Simulation summary

r²SCAN+rVV10 gives the band of the rock of CH3 bonded to N (the lower in wavenumber of 2 such; 3 modes per cell) at the reacting site after the step O-H* + Hf(NEtMe)4 → O-Hf(NEtMe)3* + HNEtMe on amorphous SiO2 with 4.1 OH/nm² (supercell cross-section 1.5 nm²) (remark: one small patch, and a learned potential made the glass; the product may have lower forms) a share of the assigned vibration in the band of 65 %.